{"formula": "orthorhombic BiCa2SbZn", "sg": "Cmc2_1", "xc": "r2SCAN+rVV10", "band-gap shift per unit pressure [meV/GPa]": -90.3, "computed volume deformation potential of the band gap aV [eV]": 3.44, "computed derivative of the smallest direct gap with respect to ln V [eV]": 0.90, "bulk modulus (K) [GPa]": 38.1}
{"formula": "monoclinic Ba2KO6Pu", "sg": "P2_1/c", "xc": "r2SCAN shifted to the HSE06 gap", "n at 589 nm along the indicatrix axis 11° from the crystallographic c axis": 2.08, "index of refraction along b at a wavelength of 589 nm": 2.10, "refractive index at 589 nm in a direction 24° from the a axis": 2.11}
{"formula": "monoclinic ErLiO8W2", "sg": "P2/c", "xc": "r²SCAN", "elastic stiffness C46 [GPa]": 16.3}
{"formula": "La5Te4S", "sg": "I4/mmm", "xc": "r2SCAN+rVV10", "occupied Te 5p band centre relative to EF [eV]": -3.94, "per-atom electron population of the occupied S(3p) states": 4.6, "occupied S 3p band centre relative to EF [eV]": -4.52}
{"formula": "triclinic Ga3N3OZn", "sg": "P1", "xc": "r²SCAN", "mean Zn Bader volume [Å³]": 10.7, "mean Ga Bader volume [Å³]": 9.3, "mean O Bader volume [Å³]": 13.1, "mean N Bader volume [Å³]": 13.7}
{"formula": "orthorhombic Bi2PtSr", "sg": "Cmcm", "xc": "r2SCAN+rVV10", "ħω_p (intraband, unscreened) [eV]": 3.95, "lowest of the three principal unscreened plasma energies [eV]": 2.55, "first (lowest) plasmon energy [eV]": 10.85, "plasmonic FOM (−Re ε/Im ε) at 633 nm": 0.10, "percentage of solar radiation absorbed by an opaque slab [%]": 44, "light transmittance τv of a 10 nm layer [%]": 37}
{"formula": "orthorhombic InRb2Sb2Sr", "sg": "Ibam", "xc": "r2SCAN+rVV10", "Bader partial charge averaged over Rb sites [e]": 0.72, "Bader partial charge averaged over Sr sites [e]": 1.30, "Bader partial charge averaged over In sites [e]": 0.18, "Bader partial charge averaged over Sb sites [e]": -1.47}
{"formula": "tetragonal OsV8", "sg": "I4/mmm", "xc": "r²SCAN", "volume-normalised absorption cross-section of a small spherical particle in water over 400–700 nm [μm²/μm³]": 9.2, "volume-normalised absorption cross-section of a small spherical particle in water over 700–1350 nm [μm²/μm³]": 5.2}
{"formula": "orthorhombic Hf3Rh3Zr2", "sg": "Immm", "xc": "r²SCAN", "hafnium 5d density of states at the Fermi energy per eV per hafnium atom": 0.53, "zirconium 4d density of states at the Fermi energy per eV per zirconium atom": 0.72, "rhodium 4d density of states at the Fermi energy per eV per rhodium atom": 0.29}
{"formula": "Sc4PdGe3", "sg": "Pmm2", "xc": "r²SCAN", "plasma energy ħω_p [eV]": 3.01, "root-mean-square Fermi velocity [×10⁵ m/s]": 3.41, "ρ0λ product [×10⁻¹⁶ Ω m²]": 20.3, "lowest free-carrier plasma energy [eV]": 1.97, "maximum plasma frequency [eV]": 3.74, "figure of merit ρλ along the optimal transport axis [×10⁻¹⁶ Ω m²]": 15.5}
{"formula": "CsNpSF2", "sg": "Cmcm", "xc": "r²SCAN", "magnetic moment per atom [μB/atom]": 0.80}
{"formula": "tetragonal Sc3Th5", "sg": "P4/mmm", "xc": "r²SCAN", "ħω_p (intraband, unscreened) [eV]": 3.54, "lowest of the three principal unscreened plasma energies [eV]": 2.86, "first (lowest) plasmon energy [eV]": 12.40, "plasmonic FOM (−Re ε/Im ε) at 633 nm": 0.55, "percentage of solar radiation absorbed by an opaque slab [%]": 26, "light transmittance τv of a 10 nm layer [%]": 12}